Computed values

OH on clean Au(111) (coverage 0.86 × 10¹⁴ cm⁻², molecular state) was studied in RPBE (remark: the real surface's reconstruction is left out), where its closest bonding distance of adsorbate O to surface Au equals 2.34 Å.